When an interfacial As-vacancy–H complex in the coherently strained In0.5Ga0.5As/InP(001) heterostructure (z = 0.8 Å into In0.5Ga0.5As, with z = 0 at interface 1) is calculated with HSE06 (remark: one site in one model), the net spin moment (charge state 0) is 0.00 μB, the length of the H atom's shortest bond, to Ga (charge state 0) is 1.574 Å and the intrinsic atomic orbital (IAO) charge of the H atom (charge state 0) is -0.13 e.
We ran HSE06 on defect complex of an oxygen vacancy and an added nitrogen atom near the a-Al2O3/a-InGaZnO4 heterointerface (6.6 Å deep in a-InGaZnO4, measured from interface 2) (remark: one site in one model) and found that its net spin moment (charge state 0) is 1 μB, its length of the N atom's shortest bond, to Ga (charge state 0) is 1.937 Å, its intrinsic atomic orbital (IAO) charge of the N atom (charge state 0) is -0.83 e and its largest Hirshfeld spin of one atom, on N (charge state 0) is 0.60 μB.
When an O vacancy with added 2 H near the interface of SiO2 on Si(001) (model 2) (0.8 Å on the silicon side of interface no. 1) is calculated with HSE06 (remark: one site in one model), the net spin moment (charge state +1) is 1 μB and the largest Hirshfeld spin of one atom, on Si (charge state +1) is 0.44 μB.
We ran HSE06 on interstitial Ga near the interface of amorphous Al2O3 on amorphous InGa3Zn2O8 (1.8 Å into the amorphous InGa3Zn2O8 from interface 1, bonded to 4 O at charge +3, bonded to 3 O + 1 Zn at charge +1) (remark: one site in one model) and found that its net spin moment (charge state +1) is 0.00 μB, its length of the Ga atom's shortest bond, to O (charge state +1) is 1.906 Å and its intrinsic atomic orbital (IAO) charge of the Ga atom (charge state +1) is 0.32 e.
When W at the Hf site near the interface of a-HfO2 on ML WSe2 (layer: amorphous HfO2, distance from interface 1: 3.4 Å, bonded atoms: 6 O) is calculated with HSE06+D3(BJ) (remark: one site in one model), the net spin moment (charge state 0) is 2 μB, the length of the W atom's shortest bond, to O (charge state 0) is 1.966 Å, the intrinsic atomic orbital (IAO) charge of the W atom (charge state 0) is 1.55 e and the largest Hirshfeld spin of one atom, on W (charge state 0) is 1.46 μB.
When N_O defect near the interface between amorphous HfO2 and the amorphous SiO2 beneath it (layer: amorphous HfO2, distance from interface 1: 1.3 Å, bonded atoms: 3 Hf) is calculated with HSE06 (remark: one site in one model), the net spin moment (charge state -1) is 0.00 μB, the length of the N atom's shortest bond, to Hf (charge state -1) is 2.008 Å and the intrinsic atomic orbital (IAO) charge of the N atom (charge state -1) is -0.90 e.
We ran HSE06 on near-interfacial V_O in an amorphous La2O3/SiO2 bilayer, both layers amorphous (d = 0.3 Å from interface 1 into a-SiO2, first shell 2 La / 1 Si) (remark: one site in one model) and found that its net spin moment (charge state 0) is 0.00 μB and its shortest distance across the vacancy, Si-La (charge state 0) is 3.26 Å.
When a vacant O site with H introduced at the defect near the boundary between Si4O5N2 and (001)-oriented Si (4.7 Å deep in a-Si4O5N2, measured from interface 1) is calculated with HSE06 (remark: one site in one model; its depth differs with its charge), the net spin moment (charge state -1) is 0.00 μB, the length of the H atom's shortest bond, to Si (charge state -1) is 1.468 Å and the intrinsic atomic orbital (IAO) charge of the H atom (charge state -1) is -0.19 e.
When an O vacancy near the interface of nitrided SiO2 on 4H-SiC(11-20) (layer: amorphous SiO2, distance from interface 1: 0.6 Å, bonded atoms: 2 Si) is calculated with HSE06 (remark: one site in one model), the net spin moment (charge state +1) is 1 μB, the shortest distance across the vacancy, Si-Si (charge state +1) is 3.09 Å and the largest Hirshfeld spin of one atom, on Si (charge state +1) is 0.30 μB.
We ran HSE06 on V_In with 2 added H near the a-HfO2/a-In2O3 interface (0.8 Å deep in a-In2O3, measured from interface 1) (remark: one site in one model) and found that its net spin moment (charge state +1) is 0.00 μB.